Simulation summary

When ordered Hf$_{0.2}$Zr$_{0.8}$N [I4/m, No. 87] is calculated with r²SCAN, the density is 8.52 g/cm³, the energy above competing phases is 30 meV/atom, the cohesive energy is 7.24 eV/atom and the states at Fermi level is 0.31 per eV per atom.

When KAsBr$_4$ [C2/c, No. 15] is calculated with r2SCAN+rVV10, the density is 3.73 g/cm³, the energy above competing phases is 33 meV/atom and the cohesive energy is 2.61 eV/atom.

When ordered PbTe$_{0.5}$S$_{0.5}$ [R$\bar{3}$m, No. 166] is calculated with r2SCAN+rVV10, the density is 7.95 g/cm³, the energy above competing phases is 23 meV/atom and the cohesive energy is 3.50 eV/atom.

We ran r²SCAN on V11Cr4 [P42/mnm] and found that its density is 6.58 g/cm³, its energy above competing phases is 86 meV/atom, its cohesive energy is 4.27 eV/atom and its states at Fermi level is 0.95 per eV per atom.

When ordered Ga$_{0.875}$Al$_{0.125}$P [F$\bar{4}$3m, No. 216] is calculated with r²SCAN, the density is 3.90 g/cm³, the energy above competing phases is 2 meV/atom and the cohesive energy is 3.71 eV/atom.

We ran r²SCAN on Y8RhPd8Bi7 [F-43m] and found that its density is 8.81 g/cm³, its energy above competing phases is 96 meV/atom, its cohesive energy is 4.56 eV/atom and its states at Fermi level is 0.09 per eV per atom.

We ran r²SCAN on MgBaTe$_2$ [Pnma, No. 62] and found that its density is 4.88 g/cm³, its energy above competing phases is 48 meV/atom and its cohesive energy is 3.62 eV/atom.

When Ir$_8$Ni [I4/mmm, No. 139] is calculated with r²SCAN, the density is 21.23 g/cm³, the energy above competing phases is 33 meV/atom, the cohesive energy is 6.82 eV/atom and the states at Fermi level is 1.06 per eV per atom.

We ran r2SCAN+rVV10 on Pd$_2$AgSe$_3$ [P$\bar{3}$m1, No. 164] and found that its density is 7.70 g/cm³, its energy above competing phases is 5 meV/atom and its cohesive energy is 3.67 eV/atom.

When Li2HfWO6 [R3] is calculated with r²SCAN, the density is 7.39 g/cm³, the energy above competing phases is 41 meV/atom and the cohesive energy is 6.25 eV/atom.

We ran r²SCAN on SrCa4O5 [R-3m] and found that its density is 3.77 g/cm³, its energy above competing phases is 18 meV/atom and its cohesive energy is 5.59 eV/atom.

We ran r2SCAN+rVV10 on Dy5Se4 [R-3m] and found that its density is 8.44 g/cm³, its energy above competing phases is 26 meV/atom and its states at Fermi level is 0.54 per eV per atom.